Computed values

Formula & Symmetry & Functional & Result \\
\hline
NiAl2 & P-3m1 & SG4 & product of resistivity and electron mean free path in the ab plane 9.867 10⁻¹⁶ Ω m²; c-axis resistivity–mean free path product 9.138 10⁻¹⁶ Ω m² \\
LiAuTe2 & P3m1 & r2SCAN & product of resistivity and electron mean free path in the ab plane 12.29 10⁻¹⁶ Ω m²; c-axis resistivity–mean free path product 193.6 10⁻¹⁶ Ω m² \\
CGaNb$_2$ & R3m, No. 160 & PBEsol & product of resistivity and electron mean free path in the ab plane 9.867 10⁻¹⁶ Ω m²; c-axis resistivity–mean free path product 39.20 10⁻¹⁶ Ω m² \\
AgBaGe$_2$Zn & I$\bar{4}$m2, No. 119 & PBEsol & product of resistivity and electron mean free path in the ab plane 18.22 10⁻¹⁶ Ω m²; c-axis resistivity–mean free path product 18.61 10⁻¹⁶ Ω m²; ν (Hill average) 0.258; longitudinal wave speed c$_L$ in a polycrystal 4.021 km/s; transverse acoustic velocity v$_T$ in polycrystalline form 2.297 km/s; elastic-constant Debye temperature T$_D$ 273.1 K \\